We ran r2SCAN on the (010) surface plane of Pb5S3Te2 (R-3m) (film 4.3 angstroms in thickness) and found that its ⟨d_NN⟩ is 2.810 angstrom, its geometric slab thickness excluding atomic radii is 2.419 angstrom and its minimum distance between any two atoms is 2.709 angstrom.